{"compound": "monoclinic Hf₂ReS₃Se₃", "space_group": "Cm", "system": "+0.5% biaxial strain in the (001) plane", "method": "HSE06+D3(BJ)", "mean density of states in a window of roughly ±0.2 eV centred on EF [states/eV per atom]": 0.107, "E_strained − E_unstrained [meV per atom]": 0.376, "average in-plane stress (tensile positive) [GPa]": 0.599}
{"compound": "MnNiSi", "space_group": "P63/mmc", "method": "r2SCAN", "mean density of states in a window of roughly ±0.2 eV centred on EF [states/eV per atom]": 0.571, "spin polarization near EF [%]": -53.30, "maximum site-projected spin moment [μ_B]": 3.560}
{"compound": "tetragonal LaNiRhSn₂", "space_group": "P4/nmm", "system": "-1.5% biaxial strain in the (001) plane", "method": "MS1", "remark": "doubtful", "mean density of states in a window of roughly ±0.2 eV centred on EF [states/eV per atom]": 0.443}
{"compound": "SnGeC4", "space_group": "Cm", "method": "r2SCAN", "mean density of states in a window of roughly ±0.2 eV centred on EF [states/eV per atom]": 0.171}
{"compound": "hexagonal Y₈Ni", "space_group": "P6̄2m", "method": "PBEsol", "mean density of states in a window of roughly ±0.2 eV centred on EF [states/eV per atom]": 1.274}
{"compound": "monoclinic Ba₄CoAu", "space_group": "C2/m", "method": "PBEsol", "remark": "doubtful: the average over energy may be far from the value at the Fermi level itself, and can even change the other way", "mean density of states in a window of roughly ±0.2 eV centred on EF [states/eV per atom]": 0.628}
{"compound": "AuNiSn", "space_group": "P-62m", "method": "LDA", "mean density of states in a window of roughly ±0.2 eV centred on EF [states/eV per atom]": 0.590}
{"compound": "CuZnInO3", "space_group": "P3m1", "method": "r²SCAN+D3(BJ)", "mean density of states in a window of roughly ±0.2 eV centred on EF [states/eV per atom]": 0.814}
{"compound": "trigonal NbSnS₂Se₂", "space_group": "P3̄m1", "system": "+0.5% biaxial strain in the (0001) plane", "method": "rev-vdW-DF2", "mean density of states in a window of roughly ±0.2 eV centred on EF [states/eV per atom]": 0.384, "E_strained − E_unstrained [meV per atom]": 0.461, "average in-plane stress (tensile positive) [GPa]": 0.751}
{"compound": "monoclinic CsBe₄As₂P", "space_group": "C2/m", "method": "TM", "mean density of states in a window of roughly ±0.2 eV centred on EF [states/eV per atom]": 0.074}
{"compound": "monoclinic Ge₂Sn₃C₃", "space_group": "Pm", "system": "+1.5% uniaxial strain along [100], other dimensions held", "method": "LDA", "mean density of states in a window of roughly ±0.2 eV centred on EF [states/eV per atom]": 0.060}
{"compound": "orthorhombic ordered HfSi₀.₅Ge₀.₅", "space_group": "Pmmm", "method": "PBEsol", "mean density of states in a window of roughly ±0.2 eV centred on EF [states/eV per atom]": 0.444, "average vF [10⁵ m/s]": 4.658}
{"compound": "tetragonal Ta₃Ir₄Al", "space_group": "P4/mmm", "method": "LDA", "mean density of states in a window of roughly ±0.2 eV centred on EF [states/eV per atom]": 0.589}
{"compound": "orthorhombic MoIr₂Co", "space_group": "Cmcm", "system": "+1.5% biaxial strain in the (001) plane", "method": "SG4", "mean density of states in a window of roughly ±0.2 eV centred on EF [states/eV per atom]": 0.879, "E_strained − E_unstrained [meV per atom]": 11.65, "average in-plane stress (tensile positive) [GPa]": 9.155}
{"compound": "rhombohedral NbAu₄", "space_group": "R3̄m", "method": "HSE06", "mean density of states in a window of roughly ±0.2 eV centred on EF [states/eV per atom]": 0.364}
{"compound": "YPtP", "space_group": "P-6m2", "method": "PBEsol", "mean density of states in a window of roughly ±0.2 eV centred on EF [states/eV per atom]": 0.387, "average vF [10⁵ m/s]": 5.352, "G_VRH [GPa]": 55.08, "VRH Young's modulus [GPa]": 146.0, "elastic constant C11 [GPa]": 260.0, "elastic constant C12 [GPa]": 165.6}
{"compound": "CoSe2", "space_group": "C2/m", "system": "at 3 GPa", "method": "HSE06", "mean density of states in a window of roughly ±0.2 eV centred on EF [states/eV per atom]": 0.152}
{"compound": "CrB-type nickel monoboride", "method": "HSE06", "mean density of states in a window of roughly ±0.2 eV centred on EF [states/eV per atom]": 0.191, "average vF [10⁵ m/s]": 6.476}
{"compound": "trigonal RuNi₃Pt₂", "space_group": "P3m1", "method": "PBEsol", "mean density of states in a window of roughly ±0.2 eV centred on EF [states/eV per atom]": 1.563, "spin polarization near EF [%]": -42.49, "maximum site-projected spin moment [μ_B]": 0.677, "E_MCA (positive: easy axis, negative: easy plane) [meV per atom]": -0.033, "MAE density (easy axis if positive) [MJ/m³]": -0.412, "μ_orb of the most magnetic element [μ_B]": 0.047}
{"compound": "1T-silicon ditelluride", "system": "+1.2% uniaxial strain along [1-100]", "method": "HISS", "remark": "doubtful: the k-mesh, or the interpolation on it, may be too coarse", "mean density of states in a window of roughly ±0.2 eV centred on EF [states/eV per atom]": 0.273, "average vF [10⁵ m/s]": 5.243}
{"compound": "Pb2Se3", "space_group": "R-3m", "system": "on the lattice of Sn2Se3", "method": "LDA", "mean density of states in a window of roughly ±0.2 eV centred on EF [states/eV per atom]": 0.502}
{"compound": "Ba2Au3In4Ga", "space_group": "P-4m2", "system": "-1% biaxial strain in the (100) plane", "method": "r2SCAN", "mean density of states in a window of roughly ±0.2 eV centred on EF [states/eV per atom]": 0.502, "average in-plane stress (tensile positive) [GPa]": -1.024}
{"compound": "cubic CrRh₃", "space_group": "Pm3̄m", "system": "+2.4% uniaxial strain along [111]", "method": "LDA", "mean density of states in a window of roughly ±0.2 eV centred on EF [states/eV per atom]": 1.019, "average vF [10⁵ m/s]": 4.595, "spin polarization near EF [%]": 36.89, "maximum site-projected spin moment [μ_B]": 1.880}
{"compound": "cubic ScTiMn₄", "space_group": "F4̄3m", "system": "spins tetrahedral", "method": "BLYP", "mean density of states in a window of roughly ±0.2 eV centred on EF [states/eV per atom]": 1.550, "maximum site-projected spin moment [μ_B]": 0.360}